RbNaLiH3 (space group Imm2) / GGA-PBEsol (remark: doubtful: the cell and its end members may not have kept one structure) / enthalpy of mixing ΔH_mix from the Immm end members RbNa2H3 and RbLi2H3: 16.68 meV atom⁻¹
Rb2Na3LiH6 (space group No. 5) / r²SCAN (remark: doubtful: the cell and its end members may not have kept one structure) / enthalpy of mixing ΔH_mix from the Immm end members RbNa2H3 and RbLi2H3: 10.45 meV atom⁻¹